DFT results

Calculations on Nb₂CrMn in Fm-3m with HSE06 hybrid DFT yield a computed band gap of 0.00 eV.
Calculations on YCd₂SbO₆ in R3 with DFT (PBEsol) yield a cell volume per atom of 13.1 Å3/atom.
Calculations on ordered PbGe₀.₅Si₂.₅ in P3m1 with DFT (PBEsol) (remark: metallic, and in good metals electrons carry most of the heat; the lattice part leaves out scattering by electrons, so may be too high) yield a lowest zone-center optical phonon frequency (negative if imaginary) of 29.74 1/cm, an average κL at 300 K of 11.14 W/(m·K), a lattice thermal conductivity perpendicular to the c axis at 300 K of 14.13 W/(m·K), a κL along the c axis at 300 K of 5.158 W/(m·K) and a direction-averaged lattice contribution to the thermal conductivity at 300 K with every element isotopically pure of 11.62 W/(m·K).
Calculations on K2ScTlI6 in R3 with PET-OMAD-S (machine-learned potential) yield an elastic stiffness coefficient c44 of 6.47 GPa, a Poisson's ratio (Voigt–Reuss–Hill average) of 0.354, a polycrystalline longitudinal elastic wave velocity vl of 2.020 km/s, a shear sound speed (polycrystalline) of 0.960 km/s and a Debye temperature ΘD from the average sound velocity of 91.84 K.